{"formula": "Nb5Ge3H", "sg": "I4/mcm", "case": "no spin", "xc": "r2SCAN", "calculated band gap [eV]": 0.0}
{"formula": "NaCe(SO4)2·H2O", "sg": "P32", "xc": "a test of r2SCAN+U's magnetic order (no splitting calculated)", "remark": "not an altermagnet", "mean altermagnetic splitting in HSE06 [eV]": 0.000}
{"formula": "Ba3Sb2O6", "sg": "P-1", "xc": "r2SCAN", "magnetic moment [μB per atom]": 0.0}
{"formula": "AlNi6Co", "sg": "P4/mmm", "xc": "r2SCAN+DMFT at 600 K with a fixed double counting, paramagnetic", "paramagnet's gap by DMFT [eV]": 0.0, "largest instantaneous local moment along one axis by DMFT [μB]": 1.66, "paramagnet's largest lasting local moment along one axis by DMFT [μB]": 1.08}